| Formula | Symmetry | System | Method | E$_{form}$ [eV per atom] | experiment |
|---|---|---|---|---|---|
| LaHfNbO$_5$ | Pca2$_1$ | - | DFT-r2SCAN | -3.4 | - |
| Cr$_2$CoP$_3$ | Pnma | - | DFT-r2SCAN | -0.5 | - |
| MgAl$_2$SiO$_6$ | Pbca | - | DFT-r2SCAN | -3.1 | - |
| CaMnZnP2 | P21/c | - | DFT-r2SCAN | -0.9 | - |
| CuHfSnO5 | P212121 | - | r2SCAN+rVV10 | -2.2 | - |
| CoGaSe3 | P21 | - | r2SCAN+rVV10 | -0.4 | - |
| HfTiMoAu | P4/nmm | - | DFT-r2SCAN | -0.4 | - |
| LaMg$_3$InAs$_4$ | Pnma | - | r2SCAN+rVV10 | -0.9 | - |
| YMo$_4$N$_5$ | Pbcm | spin-paired calculation | DFT-r2SCAN | -0.8 | - |
| Cu$_3$AsP | Cmcm | - | r2SCAN+rVV10 | 0.0 | - |
| BaZn$_3$O$_4$ | I4/mcm | - | DFT-r2SCAN | -1.7 | - |
| ZrPdB | C2 | - | DFT-r2SCAN | -0.8 | - |
| YSnVS$_5$ | P2$_1$ | - | r2SCAN+rVV10 | -1.3 | - |
| TiTaS$_6$ | P$\bar{1}$ | - | DFT-r2SCAN | -1.0 | - |
| CsClO$_4$ (cesium perchlorate) | I$\bar{4}$ | - | DFT-r2SCAN | -0.7 | CsClO4 (Pnma): formation enthalpy = -443.1 kJ/mol (298 K) |
| BaAg$_4$O$_3$ | Pbcn | - | DFT-r2SCAN | -0.9 | - |